DFT results

With WC, we obtain for Mn₂Pd₃AgAu₅ in Cm (remark: doubtful: it includes the strain energy of another functional's geometry) a mixing energy relative to Mn₂Pd₃Au₆ and Mn₂Pd₃Ag₆ in the C2/m structure of -11.77 meV per atom.